TiN (100), bare, reaction [C4H9S]* + AlH3(NMe3) → H* + [C4H9S]AlH2(NMe3) (AlH3(NMe3) = trihydrido(trimethylamine)aluminium) at a full inhibitor layer of butanethiol (bound by BuSH → C4H9S* + ½ H2; 5.6 per nm²), less one molecule per cell,, cell footprint 1.78 nm², gas pressure set to 10 Pa; transition-state theory on rev-vdW-DF2//r²SCAN+rVV10 (remark: not checked against measurements; from a constrained structure, not a true saddle; its electronic state is in doubt; the products lie above the transition state; the reference layer relaxed to a lower form; the separated products may be too high; the top may be a constrained point on the way into the layer; with estimated vibrations); log10(net TOF / s⁻¹) at 150 °C, without competing reactions: -4.9; log10(net TOF / s⁻¹) at 250 °C, without competing reactions: -3.6; log10(net TOF / s⁻¹) at 350 °C, without competing reactions: -3.0
Ru(0001) (clean surface), reaction C4H10N* → C4H9N + H* at a full inhibitor layer of butylamine (bound by BuNH2 → C4H10N* + ½ H2; 2.5 per nm²), 1.57 nm² supercell; transition-state theory on rev-vdW-DF2//r²SCAN+rVV10 (remark: r2SCAN+rVV10 missed its lab check on layers' densities and losses; faster ways of decomposing weren't searched; the loss may only thin the layer); log10(net TOF / s⁻¹) at 150 °C, without competing reactions: 1.2; log10(net TOF / s⁻¹) at 250 °C, without competing reactions: 4.7; log10(net TOF / s⁻¹) at 350 °C, without competing reactions: 7.0; log10(net TOF / s⁻¹) at 450 °C, without competing reactions: 8.6
a-HfO2 slab with 6.7 surface OH per nm², full inhibitor layer of benzoic acid (bound by PhCOOH + OH* → C7H5O2* + H2O), surface cell area 1.19 nm², 5.0 molecules nm⁻²; r²SCAN+rVV10 (remark: one patch of a glass that a learned potential made); maximum pinhole diameter after loss of the most weakly bound molecule: 1.9 Å; fractional coverage based on van der Waals radii: 0.98; diameter of the largest gap in the layer: 0.9 Å; average elevation of the molecules' outermost atoms above the surface: 5.6 Å
bare Mo(110), reaction MoO2Cl2 → MoOCl2* + O* at a full inhibitor layer of 1-octanethiol (bound by OctSH → C8H17S* + ½ H2; 5.9 per nm²), less one molecule per cell,, 1.54 nm² cell, gas at 10 Pa; transition-state theory on r²SCAN+rVV10 (remark: not checked against measurements; from a constrained structure, not a true saddle; the inhibitors move aside, over an unknown barrier; the reference layer relaxed to a lower form; the top may be a constrained point on the way into the layer; with estimated vibrations); log10(net TOF / s⁻¹) at 250 °C, without competing reactions: -0.8; log10(net TOF / s⁻¹) at 400 °C, without competing reactions: -0.7; log10(net TOF / s⁻¹) at 550 °C, without competing reactions: -0.6
hydroxylated w-ZnO(0001) with 5.6 bridging OH nm⁻², reaction MoO2Cl2 → MoO2Cl* + Cl* at a full inhibitor layer of aniline (bound by aniline + OH* → C6H6N* + H2O; 4.9 per nm²), 1.44 nm² supercell; r²SCAN+rVV10 (remark: not checked against measurements; a surface atom is drawn up, over an unknown barrier; the polar slab has an unscreened field); energy change of reaction from isolated reactants to adsorbed products: 0.33 eV
W(110) + (2×1)-O(3-fold hollow) at θ = 1/2, reaction MoO2Cl2 → MoOCl2* + O*, cell footprint 1.13 nm², gas pressure set to 10 Pa; transition-state theory on r²SCAN+rVV10 (remark: this method missed its lab check on sticking probabilities; a bond of the adsorbed molecule is much longer than in the gas; a higher saddle may lie on the way; a structure isn't fully relaxed; the path was followed in a higher electronic state; the product can fall back, so it assumes a further step that takes 1 s; with estimated vibrations); log10(net TOF / s⁻¹) at 150 °C, without competing reactions: 2.8; log10(net TOF / s⁻¹) at 250 °C, without competing reactions: 2.3; log10(net TOF / s⁻¹) at 350 °C, without competing reactions: 2.1; log10(net TOF / s⁻¹) at 450 °C, without competing reactions: 1.9
α-cristobalite SiO2(101) with a surface NH2 density of 4.9 nm⁻², tetrakis(ethylmethylamido)hafnium adsorbed, 1.63 nm² supercell; r²SCAN+rVV10 (remark: not checked against measurements; the slab has a lower form; the surface is metastable, as it has a lower form); molecular ΔE_ads (negative for binding): -0.93 eV
bare CoSi2(111), ending in a Si-Co-Si trilayer, reaction HfCl4 → HfCl3* + Cl* at a full inhibitor layer of butanethiol (bound by BuSH → C4H9S* + H*; 3.6 per nm²), 1.10 nm² cell, gas at 10 Pa; transition-state theory on rev-vdW-DF2//r²SCAN+rVV10 (remark: not checked against measurements; an unconfirmed saddle; with estimated vibrations); log10 of the surface reaction rate constant relative to the adsorbed state, k in s⁻¹, T = 250 °C: 7.1
bare cubic TaN(100), distorted, reaction Mo(C6H6)2 → C12H11Mo* + H* (by C-H scission, on the surface's metal atoms), 1.54 nm² supercell; rev-vdW-DF2//r²SCAN+rVV10 (remark: r2SCAN+rVV10 missed its lab check on barriers; a lower, reacted state exists; a structure isn't fully relaxed; its electronic state is in doubt; the ideal slab's distortion is peculiar to this cell; the saddle may be that of another motion); ETS − EIS, with the adsorbed state as initial state (IS): 1.59 eV
Cu(111) (clean surface), reaction SiH2(NEt2)2 → C8H21N2Si* + H* (by C-H scission; SiH2(NEt2)2 = bis(diethylamino)silane) at a full inhibitor layer of butanethiol (bound by BuSH → C4H9S* + ½ H2; 6.1 per nm²), less one molecule per cell,, 1.48 nm² supercell; optB88-vdW//r²SCAN+rVV10 (remark: not checked against measurements); energy change of reaction from isolated reactants to adsorbed products: 1.15 eV
hydroxylated rutile SnO2(110), with 4.7 terminal OH and 4.7 bridging OH per nm², reaction O-[C3H9Si]* + HfCl4 → O-HfCl3* + [C3H9Si]Cl at a full inhibitor layer of (dimethylamino)trimethylsilane (bound by SiMe3(NMe2) + H* → SiC3H9* + C2H7N; 2.3 per nm²), 1.29 nm² cell; r²SCAN+rVV10 (remark: not checked against measurements; sensitive to the slab's thickness; the top may be a constrained point on the way into the layer); ETS − E(separated reactants): 0.95 eV
amorphous Al2O3 with 7.2 OH per nm² after the reaction O-H* + Mo(PhEt)2 → O-Mo(PhEt)(PhEt·H)*, reaction Mo(PhEt)(PhEt·H)* + H2 → Mo(PhEt·H)(H2)* + PhEt, cell footprint 2.22 nm², gas pressure set to 10 Pa; transition-state theory on HSE06-D3(BJ)//r²SCAN+rVV10 (remark: not checked against measurements; a lower path may exist; one patch of a glass that a learned potential made; the slab has a lower form; with estimated vibrations); log10 of the surface reaction rate constant relative to the adsorbed state, k in s⁻¹, T = 250 °C: -0.7
β-Si3N4(0001) with 6.0 Si-H/nm² and 6.0 NH/nm², reaction N-H* + Hf(NMe2)4 → N-Hf(NMe2)3* + HNMe2 (Hf(NMe2)4 = tetrakis(dimethylamido)hafnium), cell footprint 1.50 nm², gas pressure set to 10 Pa; transition-state theory on HSE06-D3(BJ)//r²SCAN+rVV10 (remark: r2SCAN+rVV10 missed its lab check on sticking probabilities); Arrhenius activation energy for reaction from the adsorbed state (250 °C): 1.01 eV; log10 of the surface reaction rate constant relative to the adsorbed state, k in s⁻¹, T = 250 °C: 0.3; log10 kr (reverse reaction, kr in s⁻¹) at 250 °C: 12.0; log10 of the fraction of impinging molecules that react at 250 °C: -12.1
NiAl (110), bare, reaction Hf(MeCp)2Me(OMe) → Hf(MeCp)2Me* + OMe* (Hf(MeCp)2Me(OMe) = methoxo(methyl)bis(methylcyclopentadienyl)hafnium), 0.92 nm² supercell; r²SCAN+rVV10 (remark: crowded by its periodic images); dTS(Hf–O) of the bond cleaved in the reaction: 3.97 Å; lower bound on the imaginary frequency along the reaction coordinate at the transition state: 64 cm-1